Computed values

| Compound | Symmetry | System | Functional | Remark | Result |
|---|---|---|---|---|---|
| rhombohedral MnAsTe2 | R-3m | superlattice with 2/2 periodicity | r2SCAN | - | electronic DOS in a window of about ±0.4 eV centered on the Fermi energy 0.538 states/eV per atom; spin polarization around the Fermi energy -19.21 %; largest local spin magnetic moment μ_spin 4.054 Bohr magnetons |
| rhombohedral Mo2Ni3Pt3 | R-3m | superlattice with 1/1 periodicity | rev-vdW-DF2 | - | electronic DOS in a window of about ±0.4 eV centered on the Fermi energy 1.333 states/eV per atom; spin polarization around the Fermi energy 8.70 % |
| cubic VRu3 | Pm-3m | - | HSE06 | - | electronic DOS in a window of about ±0.4 eV centered on the Fermi energy 0.874 states/eV per atom |
| MgFePt2 | Pmmm | - | TPSS | - | electronic DOS in a window of about ±0.4 eV centered on the Fermi energy 0.506 states/eV per atom; spin polarization around the Fermi energy -51.01 %; largest local spin magnetic moment μ_spin 3.226 Bohr magnetons |
| ZrRu2Ge2 | I4/mmm | - | vdW-DF | - | electronic DOS in a window of about ±0.4 eV centered on the Fermi energy 0.481 states/eV per atom |
| NbAl | P4/mmm | - | HSE06 | - | electronic DOS in a window of about ±0.4 eV centered on the Fermi energy 0.419 states/eV per atom; elastic constant C11 352.3 GPa; elastic constant C12 34.01 GPa; elastic constant C13 106.2 GPa; elastic constant C33 232.6 GPa; elastic constant C44 113.3 GPa |
| orthorhombic TiNbFe3Pt3 | Pmm2 | superlattice with 1/1 periodicity | v2-sregTM | doubtful | electronic DOS in a window of about ±0.4 eV centered on the Fermi energy 0.581 states/eV per atom; spin polarization around the Fermi energy -62.89 %; largest local spin magnetic moment μ_spin 2.470 Bohr magnetons |
| hexagonal TaNbS4 | P-6m2 | superlattice with 1/1 periodicity | r2SCAN+D3(BJ) | - | electronic DOS in a window of about ±0.4 eV centered on the Fermi energy 0.650 states/eV per atom |